Calculated properties

Compound, Space group, Case, Theory, Remark, Result
Hf4S3Se5, "P3m1, No. 156", "tellurium substituting for selenium (site 4 of 5), substitution level 1/20", HSE06+D3(BJ), doubtful: it includes the strain energy of another functional's geometry, substitutional energy 1.02 eV
pyrite-type GeN2, -, "tin substituting for germanium, substitution level 1/8", SOGGA11, -, substitutional energy 1.11 eV
W4S6TeSe, "Pm, No. 6", -, r2SCAN+D3(BJ), -, bulk elastic modulus 58 GPa
In4Sb3Se, "I-42m, No. 121", "neutral missing selenium atom, vs. pure elements, 32 atoms/cell", r²SCAN, -, formation enthalpy 1.04 eV
Sc2Rh3Ga, P-3m1, -, TM, -, "near-Fermi-level density of states (DOS, window half-width ≈ 0.4 eV) 0.287 states/eV per atom"
Ti4BiN2S, "P-6m2, No. 187", "neutral missing titanium atom (site 2 of 2), vs. pure elements, 32 atoms/cell", MS0, doubtful: it includes the strain energy of another functional's geometry, formation enthalpy 1.72 eV
Ga5Al2Sb7, P1, "Cd substituting for Ga (site 1 of 3), 1 in 10", r²SCAN, -, substitutional energy 0.69 eV
La3Ni3Au3Sn5Sb, "P2, No. 3", far configuration, r2SCAN+SOC, -, "near-Fermi-level density of states (DOS, window half-width ≈ 0.4 eV) 0.399 states/eV per atom"
LaMn2GeSi, "I4mm, No. 107", "chromium substituting for manganese, substitution level 1/10", r²SCAN, -, unit-cell edge length a 4.230 Å; c 10.95 Å; average nearest-neighbor distance at the 4-coordinate dopant site 2.575 Å; per-atom volume change ΔV/V0 8.691 %
lithium tantalum oxide LiTaO2, "P63/mmc, No. 194", "(11-20) face, d_slab = 4.3 Å", HSE06, -, conduction band minimum below the vacuum level 2.89 eV
Pb2Sn2SSe3(110) slab, "P4mm, No. 99", d_slab = 14.9 Å, PBEsol, -, average nearest-neighbor distance 2.800 Å; slab thickness between the outermost nuclei 11.96 Å; minimum atomic pair distance r_min 2.656 Å
aluminum carbide Al2C, "P63/mmc, No. 194", "neutral aluminum on the carbon site, calculated in a cell of 54 atoms", r²SCAN, -, "near-Fermi-level density of states (DOS, window half-width ≈ 0.4 eV) 0.149 states/eV per atom"
chromium germanide Cr3Ge, "Pm-3n, No. 223", "tungsten substituting for chromium, substitution level 1/24", r2SCAN+rVV10, -, "near-Fermi-level density of states (DOS, window half-width ≈ 0.4 eV) 0.705 states/eV per atom"
WMo3Cu2Al10 intermetallic, "Cmmm, No. 65", "neutral tungsten on the molybdenum site (next to 12 Al), calculated in a cell of 32 atoms", vdW-DF3-opt2, -, "near-Fermi-level density of states (DOS, window half-width ≈ 0.4 eV) 0.188 states/eV per atom"
Mg2Pt3Al, Cmmm, -, SevenNet-0 (machine-learned potential), without LO-TO splitting, highest optical phonon frequency at Γ 355 cm-1
barium copper silicide BaCu2Si, "P63/mmc, No. 194", "(10-10) face, d_slab = 10.7 Å", r2SCAN+SOC, -, workfunction 2.79 eV
Sc3Pd2Ni, P-3m1, -, r²SCAN, -, E_f -0.77 eV atom⁻¹
tungsten cobalt germanide WCoGe, "P31m, No. 157", -, r²SCAN, -, "near-Fermi-level density of states (DOS, window half-width ≈ 0.4 eV) 0.638 states/eV per atom; spin polarization P close to the Fermi level -24.39 %; largest on-site spin moment 1.158 μ_B"
MgCdZn2Se4, Cm, "(010) surface, 8.2 Å film", HISS, -, ionization potential (IP) 6.79 eV
magnesium cadmium zinc sulfide Mg3CdZn4S8, "Cm, No. 8", "antimony substituting for magnesium (site 2 of 3), substitution level 1/6", LDA, doubtful, total magnetic moment per cell 0.106 μ_B; largest on-site spin moment 0.056 μ_B
magnesium zinc titanium oxide MgZnTi2O6, "R3, No. 146", -, PBEsol+U, -, mean atomic volume 10.3 Å^3/atom
Zr2Nb2Ru intermetallic, "R3m, No. 160", -, MS-PBEl, doubtful: it includes the strain energy of another functional's geometry, mixing energy relative to Zr4Ru and Nb4Ru in the R-3m structure 78.81 meV/atom
Nb6WPd intermetallic, "I4/mmm, No. 139", "molybdenum substituting for niobium (next to 12 Nb, 1 Pd and 1 W), substitution level 1/24", PBEsol, -, "near-Fermi-level density of states (DOS, window half-width ≈ 0.4 eV) 0.838 states/eV per atom"
barium yttrium copper germanide BaYCu2Ge2, "P-3m1, No. 164", "neutral interstitial oxygen atom, calculated in a cell of 24 atoms", PBEsol, -, "near-Fermi-level density of states (DOS, window half-width ≈ 0.4 eV) 0.357 states/eV per atom"
Co3Ni5 intermetallic, "P2/m, No. 10", "neutral interstitial carbon atom, supercell size: 32 atoms, chemical potential limit: Ni-rich", r²SCAN, -, formation enthalpy 1.08 eV
Mg3Zr4, -, "(101) film, about 9 Å thick ({771} on the underlying cubic axes)", HSE06, -, "near-Fermi-level density of states (DOS, window half-width ≈ 0.2 eV) 0.761 states/eV per atom"
Pd4Ge4Se3S, "P1, No. 1", -, PET-OMat-S (machine-learned potential), -, bulk elastic modulus 97 GPa
lithium osmium fluoride LiOsF6, "R-3, No. 148", -, PBEsol, -, largest on-site spin moment 1.585 μ_B
Mo5Ir4Ni intermetallic, "P4/mmm, No. 123", "(101) face, d_slab = 10.8 Å", HSE06, -, calculated electronic band gap 0.00 eV
Pd2AuCu2 intermetallic, "C2/m, No. 12", "(001) face, d_slab = 8.6 Å", WC, -, "near-Fermi-level density of states (DOS, window half-width ≈ 0.2 eV) 0.428 states/eV per atom"
TaSe2, P-6m2, "Sb substituting for Se (site 3 of 4), 1 in 24", r2SCAN+D3(BJ), -, "near-Fermi-level density of states (DOS, window half-width ≈ 0.4 eV) 0.658 states/eV per atom"
lanthanum rhodium germanide LaRhGe2, "Cmcm, No. 63", "neutral missing rhodium atom, vs. pure elements, 32 atoms/cell", HSE06, doubtful: it includes the strain energy of another functional's geometry, formation enthalpy 2.40 eV